First-principles data

gas-phase reaction HfCpCl3 + cyclo[OSiH2OSiH2OSiH2] → Hf(OSiH2OSiH2OSiH2(cyclo[CHCHCHCHCH]))Cl3, second reactant: a molecular model of a siloxane ring of three Si; surface modeled: silica by transition-state theory with Eckart tunneling on PW6B95-D3(BJ)//ωB97X-D3(BJ) (remark: not checked against measurements; another of the model's groups binds in the highest saddle, which may lie too low) => base-10 logarithm of the limiting high-pressure rate constant k_∞ in cm³ molecule⁻¹ s⁻¹ at 100 °C -36.0, base-10 logarithm of the limiting high-pressure rate constant k_∞ in cm³ molecule⁻¹ s⁻¹ at 200 °C -31.9, base-10 logarithm of the limiting high-pressure rate constant k_∞ in cm³ molecule⁻¹ s⁻¹ at 300 °C -29.1, base-10 logarithm of the limiting high-pressure rate constant k_∞ in cm³ molecule⁻¹ s⁻¹ at 400 °C -27.1
a-InZnO (In:Zn = 5:1), O atom (bonded to 4 In; 3.07 Å from the defect) at an O vacancy (charge +2; the missing O was bonded to 3 In; nearest metals In at 2.1 Å, In at 2.1 Å, In at 2.7 Å, Zn at 3.0 Å and In at 3.8 Å) by r²SCAN (remark: not checked against measurements; a learned potential made the glass; without the cell's charged background, about 0.2 eV higher per unit of positive charge; with the core hole its sign may differ) => O 1s binding energy shift without final-state effects, relative to the O average in the defect-free film 0.38 eV, initial-state chemical shift of the O 1s XPS binding energy from the same atom's defect-free value 0.23 eV
Al2O3 on GaAs(001) (Ga-term.), Ga atom (bonded to 1 O at 1.85 Å and 2 As at 2.35 to 2.40 Å; 0.0 Å from the defect's centre; 1.1 Å into the GaAs from the interface) at a Ga dangling bond (backed by two As and one O) (charge +1; 1.1 Å into the GaAs from the interface) in a stack by HSE06 ΔSCF (remark: atoms' shifts narrowly missed their lab check; one small model of the interface) => ΔBE (Ga 2p, same atom, with defect minus without) 1.12 eV
IrSi (iridium monosilicide) (Pnma, No. 62), interstitial P diffusion, kick-out configuration with P in place of Si at the energy minimum, transport along the fastest axis [010], 1 bar P2 atmosphere, hypothetical dilute solution with no compound forming by RPBE + harmonic transition-state theory on rescaled r2SCAN geometries and vibrations (remark: not checked against measurements; the lowest interstitial has a host atom off its site, which may take a high barrier to reach; in the undisturbed crystal it would dissolve less, bind to vacancies more strongly and perhaps move faster; one saddle of the network is mostly a move of host atoms, with an assumed prefactor; one hop wasn't confirmed by a DFT saddle, so a barrier may be higher) => common logarithm of the permeability coefficient in atoms per metre per second at 100 °C -15.5, common logarithm of the permeability coefficient in atoms per metre per second at 400 °C -0.9, common logarithm of the permeability coefficient in atoms per metre per second at 800 °C 5.8